First-principles data

Calculations on GePPt6Sr2 (space group Pmmn) with r2SCAN yield a mean Bader charge (Sr) of 1.46 e, a mean Bader charge (Pt) of -0.58 e, a mean Bader charge (Ge) of 0.44 e and a mean Bader charge (P) of 0.12 e.
With r2SCAN, we obtain for NaFeHfS3 (sodium iron hafnium sulfide) (space group P-1) an energy above hull of 41 meV/atom, a cohesive energy of 4.86 eV/atom, a density of 4.90 g/cm³ and a formation energy with spin-orbit coupling of -1.360 eV/atom.
Calculations on Cu2Al2Te3S (space group C2) with r²SCAN+rVV10 yield a shear modulus of 29.4 GPa, a Young's modulus of 76.6 GPa, a Poisson ratio of 0.30, a density of 5.04 g/cm³, a hydrostatic bulk modulus of 65.0 GPa and a universal anisotropy index of 0.75.
With r2SCAN, we obtain for BaRh3Si6 (barium rhodium silicide) (space group Cmcm) a mean interband ε2 from 800 to 2500 nm of 20.
With r2SCAN, we obtain for the Sr-Ag-Al compound SrAg7Al5 (space group Imm2) a plasma frequency of 4.22 eV, a rms Fermi velocity of 6.58 ×10⁵ m/s, a resistivity times mean free path of 19.6 ×10⁻¹⁶ Ω m², a lowest plasma frequency of 3.58 eV, a highest plasma frequency of 4.58 eV and a resistivity times mean free path along best axis of 16.9 ×10⁻¹⁶ Ω m².
With r²SCAN+U, we obtain for Na2CaNpF8 (sodium calcium neptunium fluoride) (space group I-4m2) a mean Bader charge (Na) of 0.91 e, a mean Bader charge (Ca) of 1.70 e, a mean Bader charge (Np) of 2.83 e and a mean Bader charge (F) of -0.79 e.
With r²SCAN+rVV10, we obtain for Nb2Se (space group P4/nmm) an interband ε2 (3 eV) of 14 and an interband ε2 (5 eV) of 12.
With r2SCAN, we obtain for Pd8Bi2As (palladium bismuth arsenide) (space group P4/mmm) an interband ε2 (3 eV) of 11 and an interband ε2 (5 eV) of 7.0.
Calculations on La3AsO3 (space group R-3) with r2SCAN yield a bulk over shear modulus of 2.11, a longitudinal sound speed of 4.85 km/s, a transverse sound speed of 2.61 km/s, a mean sound speed of 2.92 km/s, a Debye temperature of 308 K and a minimum lattice thermal conductivity of 0.71 W/(m K).
Calculations on the U-Rh-Ga compound URhGa (space group P-62m) with r2SCAN yield a volume of 18.8 Å³ per atom.
Calculations on LaScNpO6 (space group P-31c) with r2SCAN yield an electron effective mass of 28.00 electron masses.
Calculations on strontium dicarbide (space group C2/m) with r²SCAN with spin–orbit coupling yield a valence spin splitting of 0.00 meV, a valence spin splitting coefficient α of 0.00 eV Å, a conduction spin splitting of 0.00 meV and a conduction spin splitting coefficient α of 0.00 eV Å.